Computed values

Compound & Case & Functional & Remark & log10[k(400 °C)/s⁻¹] for the adsorbed precursor state reacting \\
\hline
amorphous SiO2 with 4.1 OH per nm² & reaction O-[C5H15N2Si]* + MoO2Cl2 → O-MoOCl2(O[C5H15N2Si])* at a full inhibitor layer of tris(dimethylamino)(methyl)silane (bound by SiMe(NMe2)3 + H* → SiC5H15N2* + C2H7N; 1.4 per nm²), 1.45 nm² cell, gas at 10 Pa & transition-state theory on optB88-vdW//r2SCAN+rVV10 & not checked against measurements; a higher saddle may lie on the way; an unconfirmed saddle; one patch of a glass that a learned potential made; other bonds change too; the slab has a lower form; with estimated vibrations & 8.2 \\
amorphous Si$_3$N$_4$ film surface with NH$_2$ and NH site densities of 4.3 and 4.3 nm⁻², respectively & reaction [C5H7O2]* + WF6 → F* + [C5H7O2]WF5 at a full inhibitor layer of acetylacetone (enol) (bound by Hacac + NH2* → C5H7O2* + NH3; 3.4 per nm²), less one molecule per cell,, 1.16 nm² surface unit cell, gas-phase pressure of 10 Pa & transition-state theory on rev-vdW-DF2//r2SCAN+rVV10 & not checked against measurements; from a constrained structure, not a true saddle; its edge-sharing tetrahedra may be unusually reactive; one patch of a glass that a learned potential made; the slab has a lower form; with estimated vibrations & -6.6 \\